{"formula": "Co3PtNi2(11-20) slab", "sg": "#156", "case": "t_film = 5.1 Å", "xc": "HSEsol", "magnetic moment [μB/atom]": 1.4}
{"formula": "Cu2HgSnS3Te", "sg": "Cm", "case": "Se substituting for S (site 2 of 2), 1 in 12", "xc": "BEEF-vdW", "density of states within about 0.4 eV of the Fermi level [states/eV per atom]": 0.144}
{"formula": "CuIn2S2Se2", "sg": "C2", "case": "neutral S vacancy, 35-atom cell, from the pure elements", "xc": "LDA", "remark": "doubtful: it includes the strain energy of another functional's geometry", "formation energy [eV]": 1.3}
{"formula": "Zr2TiS6", "sg": "#12", "case": "2D sheet, 1-layer-thick film", "xc": "vdW-DF-cx", "cleavage energy [J/m2]": 0.4}
{"formula": "Fe2Pd8Au", "case": "slab model of the (001) surface, ~12 Å thick, indexed on the ordered crystal's axes, outermost Pd replaced by Cu", "xc": "r2SCAN", "magnetic moment [μB/atom]": 0.8}
{"formula": "Zn2STe", "sg": "#160", "xc": "DSH", "calculated widest gap near the Fermi level [eV]": 1.639, "calculated gap between filled and empty levels [eV]": 1.639, "measured": "ZnS0.5Te0.5 (alloy): band gap = 2.36 eV"}
{"formula": "Nb2Fe3Co", "sg": "#166", "case": "Ru atom occupying a Fe lattice site, 1 of 12 replaced", "xc": "PBEsol", "lattice constant a [Å]": 4.708, "lattice constant c [Å]": 11.79, "mean distance from the doped site to its 6 nearest neighbours [Å]": 2.421, "change in volume per atom [%]": 1.515}
{"formula": "MgLaRh4", "sg": "F-43m", "case": "neutral Mg-on-La antisite, 24-atom cell, from the pure elements", "xc": "HSE06", "remark": "doubtful: it includes the strain energy of another functional's geometry", "formation energy [eV]": 1.4}
{"formula": "NbW6Mo", "sg": "#123", "case": "Sc atom occupying a Nb lattice site, 1 of 4 replaced", "xc": "HISS", "density of states within about 0.4 eV of the Fermi level [states/eV per atom]": 0.289}
{"formula": "La5Ag4Cu", "sg": "#123", "xc": "HISS", "calculated band gap [eV]": 0.0}
{"formula": "Zr4Al(110) slab", "sg": "#87", "case": "t_film = 5.0 Å", "xc": "LDA", "density of states within about 0.2 eV of the Fermi level [states/eV per atom]": 1.423}
{"formula": "Ti2NbCo", "case": "(110) film, about 8 Å thick (on the ordered crystal's own axes)", "xc": "LDA", "calculated band gap [eV]": 0.0}